Compound & Space group & Case & Theory & Result & measured \\
\hline
Ti6AlIn2N3 & C2/m & - & r2SCAN & ρ_calc 5.817 g cm⁻³; mean NN distance 2.296 Å; a-axis length 5.249 Å; b 9.093 Å; c-axis lattice parameter 7.222 Å; conventional unit cell angle β 104.0 ° & - \\
SrBa3Na4As4 & P-43m & - & r2SCAN & static dielectric constant κ 10 & - \\
Zn3HgSeTe3 & R3m & - & vdW-DF2 & wavenumber of the lowest-lying optical phonon at the Brillouin zone centre (negative if imaginary) 16.99 cm^-1 & - \\
HfGe2 (hafnium digermanide) & Cmcm & -0.75% biaxial strain parallel to (001) & HSE06 & computed E_gap 0.0 eV & unstrained HfGe2 (Cmcm): band gap = 0 eV (a metal, no gap) \\
AuCuBa2O4 & C2/m & - & HSE06 & volume 17 Å³/atom & - \\
ZrLi2K2Se4 & C2/m & - & HSE12 & wavenumber of the lowest-lying optical phonon at the Brillouin zone centre (negative if imaginary) 72.13 cm^-1 & - \\
Ni2AlCo2 & C2/m & - & PBEsol & incompressibility 204 GPa & - \\
PbSi5 & C2/m & +2.4% biaxial strain in the (001) plane & PET-OMAD-S (machine-learned potential) & ΔE vs. the undeformed cell 11.16 meV/atom; average of the two in-plane principal stresses (tension taken as positive) 3.256 GPa & - \\
ScAl3O6 & R-3 & - & MACE-MPA-0 (machine-learned potential) & formation enthalpy -3.1 eV atom⁻¹ & - \\
primitive-mixed CuAu CZTS & - & - & PET-OMAD-S (machine-learned potential) & wavenumber of the lowest-lying optical phonon at the Brillouin zone centre (negative if imaginary) 66.78 cm^-1 & - \\
PtPdMg2H8 & C2/m & - & HSE06 & wavenumber of the lowest-lying optical phonon at the Brillouin zone centre (negative if imaginary) -161.4 cm^-1 & - \\
Al3GaPAs3 & Amm2 & -3% biaxial strain parallel to (001) & PBEsol & ΔE vs. the undeformed cell 15.33 meV/atom; average of the two in-plane principal stresses (tension taken as positive) -3.776 GPa & - \\